Simulation summary

Compound & Symmetry & Case & Theory & Theoretical energy gap [eV] & measured \\
\hline
Ga$_2$AlPSe$_3$ & Cm, no. 8 & - & HSE06 & 1.52 & - \\
ScCuO$_3$ & R$\bar{3}$c, no. 167 & - & PBEsol & 0.00 & - \\
Ca$_4$Sn$_3$O$_{10}$ & I4/mmm, no. 139 & - & HSE06 & 3.89 & - \\
ordered Zn$_{0.5}$Cd$_{0.5}$S$_{0.25}$Se$_{0.25}$Te$_{0.5}$ & Amm2, no. 38 & -1.6% (001) biaxial strain & HSE06@PBE & 1.29 & - \\
ordered In$_{0.8}$Al$_{0.2}$P$_{0.4}$As$_{0.6}$ & R3m, no. 160 & - & SCAN & 0.45 & - \\
ordered Zr$_2$Co$_2$Al$_{0.5}$In$_{0.5}$ & C2/m, no. 12 & - & vdW-DF-cx & 0.00 & - \\
ZrNiZnSi$_2$ & I$\bar{4}$m2, no. 119 & - & PBEsol & 0.00 & - \\
NbFeBC & P4/nmm & on the lattice of HfFeBC & PBEsol & 0.00 & - \\
Sc$_4$PtCu$_2$Ga & R$\bar{3}$m, no. 166 & - & r2SCAN & 0.00 & - \\
Cr2NbWN4 & No. 156 & under biaxial strain of +1.6% in the (0001) plane & r²SCAN+rVV10 & 0.00 & - \\
Si$_2$H$_4$O$_2$SSe & Pc, no. 7 & P = 3 GPa & DD-RSH-CAM & 5.42 & - \\
orthorhombic LaTaO$_4$ & - & +2.25% shear deformation between [001] and [100] & HSE06 & 4.96 & - \\
Ge$_7$Se$_6$Te & C2/m, no. 12 & - & GAM & 0.36 & - \\
ZrSi2 & P6422 & - & MS0 & 0.00 & ZrSi2 (phase not stated): band gap = 0 eV (metallic, no gap) \\
Li$_2$SrSnSe$_4$ & I$\bar{4}$2m, no. 121 & - & HSE06 & 2.65 & - \\
FeTl$_3$ & P4$_2$/mnm, no. 136 & - & HSE06 & 0.00 & - \\